{"formula": "YFe₂O₄", "sg": "No. 2", "xc": "r2SCAN+U", "elastic stiffness C45 [GPa]": -2.9, "elastic stiffness C46 [GPa]": 0.8, "elastic stiffness C56 [GPa]": -6.3}
{"formula": "Sr₂EuSbO₆", "sg": "No. 148", "xc": "r2SCAN meta-GGA", "E_hull [meV/atom]": 8, "cohesive energy (E_coh) [eV/atom]": 5.26, "density [g cm⁻³]": 6.25, "formation enthalpy with spin-orbit coupling [eV/atom]": -2.732, "expt.": "Sr2EuSbO6 (tetragonal): density 6.3 g/cm³"}
{"formula": "Y₂Te₄SO₁₄", "sg": "No. 2", "xc": "r2SCAN meta-GGA", "m_h at 13° to [100] [m0]": 4.5, "effective mass of holes at 15° to the b-axis [m0]": 7.7, "m_h* (13° from c*) [m0]": 12}
{"formula": "Ca2Rh4Sb3As", "sg": "P-4m2", "xc": "r2SCAN meta-GGA", "bandwidth of hyperbolic dispersion [eV]": 0.00, "mean interband ε″ (800–2500 nm)": 35}
{"formula": "La₂Rh₄PdSb₃", "sg": "No. 115", "xc": "r2SCAN meta-GGA", "D(E_F) [per eV per atom]": 0.55}
{"formula": "Th5Sb4As", "sg": "R-3m", "xc": "r2SCAN+rVV10", "Fermi-level density of states g(E_F) in the presence of SOC [per eV per atom]": 0.70}
{"formula": "Mg₁₄ZnFeO₁₆", "sg": "No. 47", "xc": "r2SCAN+U", "⟨q_Bader⟩(Mg) [e]": 1.74, "⟨q_Bader⟩(Zn) [e]": 1.30, "⟨q_Bader⟩(Fe) [e]": 1.39, "⟨q_Bader⟩(O) [e]": -1.69}
{"formula": "beryllium phosphate (Be₃(PO₄)₂)", "sg": "No. 15", "xc": "r2SCAN meta-GGA", "incompressibility [GPa]": 113}
{"formula": "MnPd5Au6", "sg": "Cmmm", "xc": "r2SCAN meta-GGA", "⟨q_Bader⟩(Mn) [e]": 1.09, "⟨q_Bader⟩(Pd) [e]": 0.01, "⟨q_Bader⟩(Au) [e]": -0.19}
{"formula": "PbMgO₃", "sg": "No. 161", "xc": "r2SCAN meta-GGA", "⟨q_Bader⟩(Pb) [e]": 2.10, "⟨q_Bader⟩(Mg) [e]": 1.76, "⟨q_Bader⟩(O) [e]": -1.28}
{"formula": "La₄Ni₃Ru", "sg": "No. 25", "xc": "r2SCAN meta-GGA", "elastic stiffness C44 [GPa]": 24.5, "elastic stiffness C55 [GPa]": 11.6, "elastic stiffness C66 [GPa]": 6.8}
{"formula": "Fr₂AgInI₆", "sg": "No. 225", "xc": "r2SCAN+rVV10", "calculated electronic band gap E_g with SOC included [eV]": 0.00}
{"formula": "Mg2IrCu", "sg": "P4/mmm", "case": "193Ir Mössbauer spectrum", "xc": "r2SCAN meta-GGA", "Ir isomer shift relative to Ir metal [mm/s]": -0.26}
{"formula": "ScMn6AlGe5", "sg": "P-6m2", "xc": "r2SCAN meta-GGA", "volume scaling exponent of the magnetic moment": 1.34, "bulk modulus of elasticity [GPa]": 98.7}
{"formula": "Re₄Si₇", "sg": "No. 8", "xc": "r2SCAN meta-GGA", "elastic stiffness C11 [GPa]": 438, "elastic stiffness C12 [GPa]": 116, "elastic stiffness C13 [GPa]": 124, "elastic stiffness C22 [GPa]": 441, "elastic stiffness C23 [GPa]": 124, "elastic stiffness C33 [GPa]": 567}
{"formula": "Ba₂MnSbSe₅", "sg": "No. 36", "xc": "r2SCAN+rVV10", "Ba 5p PDOS per atom integrated over occupied states": 6.0, "normalized first moment of the occupied Ba 5p projected density of states about E_F [eV]": -12.51, "Mn 3d PDOS per atom integrated over occupied states": 5.3, "normalized first moment of the occupied Mn 3d projected density of states about E_F [eV]": -2.93, "Sb 5s PDOS per atom integrated over occupied states": 1.9, "normalized first moment of the occupied Sb 5s projected density of states about E_F [eV]": -8.24}
{"formula": "Zr₆AgTe₂", "sg": "No. 189", "xc": "r2SCAN meta-GGA", "absorptive part of the interband relative permittivity at 0.5 eV": 60, "absorptive part of the interband relative permittivity at 0.75 eV": 45, "absorptive part of the interband relative permittivity at 1 eV": 45, "absorptive part of the interband relative permittivity at 1.25 eV": 35, "absorptive part of the interband relative permittivity at 1.5 eV": 27, "absorptive part of the interband relative permittivity at 2 eV": 21}
{"formula": "HoGa₃", "sg": "No. 166", "xc": "r2SCAN meta-GGA", "worst-axis ρ_0λ [×10⁻¹⁶ Ω m²]": 22.6}
{"formula": "VCrGa", "sg": "No. 107", "xc": "r2SCAN meta-GGA", "Ga 4p PDOS per atom integrated over occupied states": 2.4, "centroid of the occupied Ga 4p PDOS (E_VBM = 0) [eV]": -3.42}
{"formula": "CuMgF5", "sg": "C2/c", "xc": "r2SCAN meta-GGA", "elastic stiffness C11 [GPa]": 203, "elastic stiffness C12 [GPa]": 22.1, "elastic stiffness C13 [GPa]": 68.3, "elastic stiffness C22 [GPa]": 176, "elastic stiffness C23 [GPa]": 49.1, "elastic stiffness C33 [GPa]": 161}
{"formula": "Sr2FeCrO6", "sg": "P1", "xc": "r2SCAN+U", "E_hull [meV/atom]": 70, "density [g cm⁻³]": 5.46}
{"formula": "Tl₂UTe₂O₈", "sg": "No. 2", "xc": "r2SCAN + SOC", "spin-splitting energy ΔE (VB) [meV]": 0.00, "spin-splitting parameter α of the valence band [eV Å]": 0.00, "CB spin splitting [meV]": 0.00, "conduction band spin splitting parameter α_c [eV Å]": 0.00}
{"formula": "K₃CeBi₂S₆", "sg": "No. 12", "xc": "r2SCAN+rVV10 shifted to the HSE06 gap", "static index of refraction (electronic only)": 2.27, "optical dielectric constant": 5.16, "real part of the complex refractive index at 589 nm": 2.36, "Δn (long-wavelength limit)": 0.154, "optical birefringence at 589 nm": 0.179, "constringence": 21}
{"formula": "Ba₂IrSnN", "sg": "No. 123", "xc": "HSE06 hybrid DFT", "calculated energy band gap [eV]": 0.00}
{"formula": "CuNb2S6", "sg": "C2/m", "xc": "r2SCAN+rVV10", "Cu 3d PDOS per atom integrated over occupied states": 9.4, "normalized first moment of the occupied Cu 3d projected density of states about E_F [eV]": -3.94, "Nb 4d PDOS per atom integrated over occupied states": 3.9, "S 3p PDOS per atom integrated over occupied states": 4.4, "normalized first moment of the occupied S 3p projected density of states about E_F [eV]": -3.39}
{"formula": "Ti₄RuZn₃", "sg": "No. 123", "xc": "r2SCAN meta-GGA", "bare Drude plasma energy [eV]": 1.95, "energy of the lowest-lying plasmon [eV]": 14.84, "α_s (opaque sample) [%]": 45, "luminous transmittance of a 10 nm thick film [%]": 21, "bandwidth of hyperbolic dispersion [eV]": 0.00, "mean interband ε″ (800–2500 nm)": 34}
{"formula": "zircon-type lutetium orthovanadate", "xc": "r2SCAN meta-GGA", "O 2p PDOS per atom integrated over occupied states": 4.8, "centroid of the occupied O 2p PDOS (E_VBM = 0) [eV]": -2.05}
{"formula": "Y₂Ru₅SnB₂", "sg": "No. 127", "xc": "r2SCAN meta-GGA", "volume-specific absorption cross-section σ_abs/V of a small sphere in H₂O (400–700 nm) [μm²/μm³]": 13, "volume-specific absorption cross-section σ_abs/V of a small sphere in H₂O (700–1350 nm) [μm²/μm³]": 7.3}
{"formula": "Sr₂Pt₄GaAs₃", "sg": "No. 115", "xc": "r2SCAN meta-GGA", "absorptive part of the interband relative permittivity at 0.5 eV": 56, "absorptive part of the interband relative permittivity at 0.75 eV": 42, "absorptive part of the interband relative permittivity at 1 eV": 26, "absorptive part of the interband relative permittivity at 1.25 eV": 18, "absorptive part of the interband relative permittivity at 1.5 eV": 15, "absorptive part of the interband relative permittivity at 2 eV": 13}
{"formula": "C6H7N3O2", "sg": "P21/c", "xc": "r2SCAN+rVV10 shifted to the HSE06 gap", "refractive index n at 20° from [100] (λ = 589 nm)": 1.86, "RI at 589 nm (along b)": 2.09, "n(589 nm) at 35° from c": 2.64}
{"formula": "Ag₇Ga", "sg": "No. 225", "xc": "r2SCAN meta-GGA", "shear modulus μ [GPa]": 29.2, "Young modulus [GPa]": 80.2, "Poisson's ratio (μ)": 0.37, "density [g cm⁻³]": 10, "bulk modulus of elasticity [GPa]": 103, "A_U": 1.5}
{"formula": "SrAs₂P", "sg": "No. 12", "xc": "r2SCAN meta-GGA", "absolute value of eQV_zz/h at the arsenic nucleus [MHz]": 236, "highest As NQR frequency [MHz]": 124, "EFG V_zz (P) [×10²¹ V/m²]": -8.76, "quadrupole asymmetry parameter for phosphorus": 0.01}